SiO2/Si(111) interface, O atom (bonded to 2 Si at 1.63 to 1.67 Å with an angle of 138°; 3.7 Å from the defect's centre; 0.8 Å into the amorphous SiO2 from the interface) at a Si dangling bond (backed by three Si, a centre of the Pb family) (charge -1; 0.4 Å into the Si from the interface) in a stack by PBEsol ΔSCF on HSE06 geometries (remark: atoms' shifts narrowly missed their lab check; one small model of the interface) -> O 1s CLS vs. the same atom with the defect absent -0.41 eV, initial-state part of the defect-induced O 1s BE shift (same atom, with vs. without the defect) -0.40 eV, O 1s ΔBE, final-state part (with defect minus without, same atom) -0.01 eV
HfO2(-111) (monoclinic, hydroxylated, 2.3 terminal OH nm⁻² + 2.3 bridging OH nm⁻²), surface O atom (bonded to Hf, and to Hf of the adsorbate; accepting an H bond from O; level with the adsorbate-free surface's top heavy atom) beside the adsorbed product of the step O-Hf(C5H5)(NMe2)2* + O3 → O-Hf(C5H5)(NMe2)(NMeCH2-OOOH)* (earlier: HfCp(NMe2)3 binds at O-H and loses NMe2 as HNMe2), 0.76 nm⁻² coverage by r2SCAN on r2SCAN+rVV10 geometries (remark: the product may have lower forms) -> ground-state QTAIM charge of O -1.25 e, final-state Bader charge of O, including the core-hole charge -0.76 e